DFT results

compound & symmetry & case & expt. & method & remark & result \\
\hline
Mo$_{4}$CuGa & I422 & - & - & r²SCAN & - & phonon-limited resistivity at 300 K 79.6 μΩ cm \\
BaTlS$_{6}$I & P$\bar{6}$m2 & - & - & HSE & without LO-TO splitting & top optical phonon 668 cm-1 \\
Zr$_{3}$CuZn$_{2}$ & P4mm & - & - & r²SCAN & - & density of states within about 0.2 eV of the Fermi level 0.617 states/eV per atom; Drude plasma energy (mean over directions) 3.158 eV; Drude plasma energy (in the basal plane) 3.256 eV; Drude plasma energy (along c) 2.951 eV; resistivity times mean free path, ρλ (mean over directions) 22.07 10⁻¹⁶ Ω m²; resistivity times mean free path, ρλ (in the basal plane) 19.88 10⁻¹⁶ Ω m² \\
Ba$_{2}$CaO$_{3}$ & C2/c & strained +1.2% in shear between [001] and [010] & - & GGA-PBEsol & - & lowest optical phonon at the zone centre (negative if imaginary) 44.75 cm⁻¹; mean electronic relative permittivity 4.070; long-wavelength refractive index (mean over directions) 2.017 \\
antiperovskite Li3OBr & Pm-3m & - & - & HSE06@PBE & - & computed smallest direct gap 5.990 eV \\
Ir5Ni & P4/mmm & - & - & BEEF-vdW & - & computed band gap 0.00 eV \\
YCuSe$_{2}$ & P2/m & - & - & GGA-PBEsol & - & mean electron mass 0.26 m_e \\
SnO$_{2}$ & P$\bar{3}$m1 & - & SnO2 (rutile, P42/mnm): highest zone-centre phonon = 777 cm⁻¹ (single crystal, B2g mode) & rVV10 & without LO-TO splitting & top optical phonon 474 cm-1 \\